PBEsol gives CsVS2O8 in P-3 a largest atomic spin magnetic moment of 1.619 Bohr magnetons.
PBEsol predicts that Al3 Nb1 Pt1 W1 in R3m, No. 160 has a B0 of 195 GPa.
r²SCAN gives In1 Mg1 Zn1 in P-6m2, No. 187 a formation enthalpy of -0.03 eV/atom.
LDA predicts that Ni3 Sn2(10-11) surface in R-3m, No. 166 (13.2 Å film) has a workfunction of 4.66 eV.
PBEsol predicts that Rh substituting for Cu in BaCu2O2 in I41/amd (1 in 12) (remark: doubtful: it relaxed to a cell whose proportions differ from the given one's by over 8%) has a substitution energy E_sub of 1.68 eV.
LDA gives Ba3 Sn2(100) surface in P4_32_12, No. 96 (6.5 Å film) (remark: doubtful: it includes the strain energy of another functional's geometry) a γ_surf of 0.57 J/m².
PBEsol predicts that CuAg2InTiSe4 in P-42m (remark: doubtful) has a hole eff. mass (directional harmonic avg.) of 0.882 mₑ.
r²SCAN predicts that substitutional Zn on the Al site in Al2 Hf6 Pt1 in P-62m, No. 189 (1 in 6) has a substitution energy E_sub of 0.86 eV.
HSE06 gives InVO4 (indium orthovanadate) in Pnc2, No. 30 a calculated largest gap near EF of 3.671 eV and a calculated gap between the highest occupied and lowest unoccupied levels of 3.671 eV.
r2SCAN+D3(BJ) predicts that Rh5 V4(110) surface in I4/mmm, No. 139 (11.3 Å film) has a γ_surf of 3.23 J/m².
MS-PBEl predicts that the (100) surface of NiCu2Al in I-4m2 (7.2 Å film) (remark: doubtful) has a density of states N(E) averaged over approximately EF ± 0.2 eV of 0.393 states/eV per atom.
GAM predicts that Ca1 La1 Si2(001) surface in Cmcm, No. 63 (6.6 Å film) (remark: doubtful: it includes the strain energy of another functional's geometry) has a γ_surf of 0.88 J/m².
HISS gives Cu3 Ga6 La2 in P-62m, No. 189 a calculated band gap Eg of 0.00 eV.
rVV10 gives a neutral W-on-S antisite defect (site 5 of 6) in S3 Ta1 Te1 W1 in P1, No. 1 (24-atom cell, from the pure elements) an energy of formation of 4.22 eV.
r2SCAN+SOC gives C4 Ta3 Ti1 in R-3m, No. 166 (remark: doubtful: it includes the strain energy of another functional's geometry) a formation enthalpy of -0.84 eV/atom.
PET-OMAD-S (machine-learned potential) gives ordered Ba0.5Sr0.5Cd0.5Hg1.5 in R3m, No. 160 a GH of 10.85 GPa, a polycrystalline Young's modulus (Hill) of 29.46 GPa, an ω_max(Γ) of the simulation cell of 123.1 cm^-1, an enthalpy of mixing ΔH_mix from the F-43m end members BaSrHg4 and BaSrCd4 of -13.09 meV/atom, a Poisson's ratio (Hill) of 0.358 and a longitudinal acoustic velocity (polycrystalline average) of 2.278 km s⁻¹.